First-principles data

## the reaction CH3CCH* → CH3CC* + H* on Ru(10-15)
RPBE//rev-vdW-DF2 results
forward barrier Ea,fwd, referenced to the adsorbed reactant: 0.14 eV
apparent activation energy relative to the gas-phase reactant: -2.05 eV

## the reaction CHCHCHCC* → CHCHCH* + C2* on Si-terminated CoSi2(111)
optB88-vdW//rev-vdW-DF2 results
remark: the same calculation in rev-vdW-DF2 missed its lab check
forward barrier Ea,fwd, referenced to the adsorbed reactant: 1.16 eV

## decomposition of adsorbed Rh(CH₂CHCH₂)(CO) to adsorbed Rh(CH₂CHCH₂) and adsorbed CO on the Rh(211) surface
optB88-vdW//rev-vdW-DF2 results
remark: the same calculation in rev-vdW-DF2 missed its lab check; the saddle is mainly another motion than the bond's breaking
forward barrier Ea,fwd, referenced to the adsorbed reactant: 0.41 eV

## decomposition Al(CH₃)₂F* → Al(CH₃)₂* + F* over Al-terminated γ-TiAl(110)
RPBE//rev-vdW-DF2 results
remark: the top lies below the separated reactants or products
forward barrier Ea,fwd, referenced to the adsorbed reactant: 0.46 eV
apparent activation energy relative to the gas-phase reactant: -0.22 eV

## the reaction CH2C(CH)OH* → CH2C(CH)O* + H* on Pt(111)
optB88-vdW//rev-vdW-DF2 results
remark: the same calculation in rev-vdW-DF2 missed its lab check
forward barrier Ea,fwd, referenced to the adsorbed reactant: 0.84 eV

## Al(CH3CH(CH2)CH3)2(Cp)* → Al(CH3CH(CH2)CH3)(Cp)* + CH3CH(CH2)CH3* on the Al/Ir-terminated IrAl(110) surface
optB88-vdW//rev-vdW-DF2 results
remark: the same calculation in rev-vdW-DF2 missed its lab check
forward barrier Ea,fwd, referenced to the adsorbed reactant: 0.50 eV
apparent activation energy relative to the gas-phase reactant: -2.50 eV

## AlH₂(N(CH₃)₂)* decomposition to AlH₂* and N(CH₃)₂* on the aluminum-terminated (110) surface of Al₃Ta
r2SCAN+rVV10//rev-vdW-DF2 results
remark: the same calculation in rev-vdW-DF2 missed its lab check
forward barrier Ea,fwd, referenced to the adsorbed reactant: 1.07 eV
apparent activation energy relative to the gas-phase reactant: -1.67 eV

## cleavage of Rh(CH₂CHCH)(CO)₂* into Rh(CO)₂* and CH₂CHCH* on MnP-type RhSi(011) terminated by Si (axis convention b < a < c)
rev-vdW-DF2 results
remark: this method missed its lab check
forward barrier Ea,fwd, referenced to the adsorbed reactant: 0.04 eV

## *BH₂N(CH₃)₂ → *BHN(CH₃)₂ + *H over Mo(111)
rev-vdW-DF2 results
remark: this method missed its lab check
forward barrier Ea,fwd, referenced to the adsorbed reactant: 0.19 eV
apparent activation energy relative to the gas-phase reactant: -1.74 eV

## the reaction CH2NH2* → CH2* + NH2* on Si-terminated tetragonal WSi2(112)
optB88-vdW//rev-vdW-DF2 results
remark: the same calculation in rev-vdW-DF2 missed its lab check
forward barrier Ea,fwd, referenced to the adsorbed reactant: 0.96 eV

## the reaction cyclo[CCHCHCHCH]* → cyclo[CCCHCHCH]* + H* on Si-terminated Mo3Si(110)
optB88-vdW//rev-vdW-DF2 results
remark: the same calculation in rev-vdW-DF2 missed its lab check
forward barrier Ea,fwd, referenced to the adsorbed reactant: 1.08 eV

## reaction MoH2(Cp)* → MoH(Cp)* + H* on Si-terminated hexagonal MoSi2(10-11)
RPBE//rev-vdW-DF2 results
forward barrier Ea,fwd, referenced to the adsorbed reactant: 0.26 eV

## CH₃CH₂CH₃_ads → CH₃CH₂CH₂_ads + H_ads on aluminum-terminated Al₃Ti(110)
rev-vdW-DF2 results
remark: this method missed its lab check
forward barrier Ea,fwd, referenced to the adsorbed reactant: 1.65 eV
apparent activation energy relative to the gas-phase reactant: 1.37 eV

## Ti(CH₃)₂(ads) → Ti(CH₃)(ads) + CH₃(ads) on TiSi(210) (Si termination, cell axes b < c < a)
rev-vdW-DF2 results
remark: this method missed its lab check
forward barrier Ea,fwd, referenced to the adsorbed reactant: 1.06 eV

## dissociation of adsorbed SiN(CH₃)₂ into adsorbed N(CH₃)₂ and an adsorbed Si atom on Si-terminated Mo₅Si₃(110)
optB88-vdW//rev-vdW-DF2 results
remark: the same calculation in rev-vdW-DF2 missed its lab check
forward barrier Ea,fwd, referenced to the adsorbed reactant: 1.08 eV

## HfHCl(ads) → HfH(ads) + Cl(ads) on HfN(100) with mixed Hf/N termination
RPBE//rev-vdW-DF2 results
remark: the program warned about an electronic state
forward barrier Ea,fwd, referenced to the adsorbed reactant: 1.09 eV